Q: What does LDA give for tetragonal InYF₆ (P4/mmm, #123)?
A: The conduction-band effective mass is 0.56 m_e.

Task: estimate the PBE result for D022 VPd3 (I4/mmm) (+1.2% biaxial strain in the (001) plane).
Answer: density of electronic states g(E) within roughly 0.2 eV on either side of the Fermi level 0.816 states/eV per atom, average band velocity magnitude at E_F 2.910 10⁵ m/s, spin polarization near E_F 29.83 % and largest atomic spin magnetic moment 0.484 μB

Q: What does PBEsol give for rhombohedral InBPSb (R3m, #160) (at 3 GPa)?
A: The harmonic average of the effective mass of holes over crystal directions is 0.173 m_e, the Hill shear modulus is 47.27 GPa, the Young's modulus E in the Hill approximation is 120.7 GPa, the elastic constant C11 is 157.7 GPa and the elastic constant C12 is 52.21 GPa.

Q: What does MACE-MPA-0 (machine-learned potential) give for monoclinic IrTi₃Si₄ (Pm, #6)?
A: The atomic volume is 14.3 A^3/atom.

Q: What does LDA give for Li2ClF (P4/mmm)?
A: The Hill shear modulus is 35.63 GPa, the Young's modulus E in the Hill approximation is 87.03 GPa, the elastic constant C11 is 106.5 GPa, the elastic constant C12 is 23.05 GPa and the elastic constant C13 is 24.51 GPa.

Q: What does PBEsol give for cubic ZnAg₃ (Pm3̄m, #221) (remark: without LO-TO splitting)?
A: The maximum zone-center phonon frequency (no LO-TO splitting) is 179 cm-1.

Task: estimate the r2SCAN result for trigonal VHf₂N₃ (P3̄m1, #164) (under biaxial strain of -2.4% in the (112̄0) plane).
Answer: atomic volume 10.4 A^3/atom

Q: What does WC give for tetragonal ordered NiGe₀.₅Si₀.₅ (P4/mmm, #123)?
A: The density of electronic states g(E) within roughly 0.2 eV on either side of the Fermi level is 0.566 states/eV per atom and the average band velocity magnitude at E_F is 4.882 10⁵ m/s.

Q: What does PW91 give for La3Ta2N3O4 (I-4m2) (-2.25% uniaxial strain along [110])?
A: The density of electronic states g(E) within roughly 0.4 eV on either side of the Fermi level is 0.259 states/eV per atom.

Task: estimate the MS2 result for trigonal SnGe₆C (P3m1, #156).
Answer: density of electronic states g(E) within roughly 0.2 eV on either side of the Fermi level 0.049 states/eV per atom

Q: What does LDA give for InBPAs (Pmm2)?
A: The atomic volume is 18.3 A^3/atom.

Task: estimate the MACE-MPA-0 (machine-learned potential) result for CaCuNiP2 (I-4m2).
Answer: atomic volume 15.0 A^3/atom

Task: estimate the PBE result for monoclinic PNb₂VO₁₀ (Pm, #6) (remark: doubtful).
Answer: harmonic average of the effective mass of holes over crystal directions 4.640 m_e

Task: estimate the SCAN result for monoclinic Ga₂BP₃ (Cc, #9).
Answer: calculated smallest valence-to-conduction band gap at the same k-point 1.789 eV

Task: estimate the SevenNet-0+D3(BJ) (machine-learned potential) result for tetragonal ordered Zn₀.₅Hg₀.₅I₂ (P4̄m2, #115) (under uniaxial strain of -0.8% in the [100] direction).
Answer: atomic volume 37.7 A^3/atom

Q: What does PBEsol give for Cs3Cl2Br (Immm) (-1.2% uniaxial strain along [100])?
A: The wavenumber of the lowest-lying optical phonon at the Brillouin zone centre (negative if imaginary) is 40.33 cm-1, the relative permittivity ε_r (electronic contribution, averaged over directions) is 2.560 and the long-wavelength index of refraction (isotropic average) is 1.600.